Within dielectric-dependent PBE0, the GaN/Zr₀.₇Sr₀.₃O₁.₂₄N₀.₃₁ interface (remark: a learned potential made the glass) is found to have a computed gate dielectric bandgap of 4.446 eV.
Within dielectric-dependent PBE0, amorphous Y0.6B0.4O1.5 on Si (remark: a learned potential made the glass; this method failed its lab check) is found to have a computed gate dielectric bandgap of 6.819 eV.
Within dielectric-dependent PBE0, the GaN/Hf₀.₈Al₀.₂O₁.₉ interface (remark: a learned potential made the glass) is found to have a computed gate dielectric bandgap of 6.390 eV.
Within dielectric-dependent PBE0, the GaN/Ca₀.₈Ta₀.₂O₁.₁₁N₀.₁₂ interface (remark: a learned potential made the glass) is found to have a computed gate dielectric bandgap of 4.711 eV.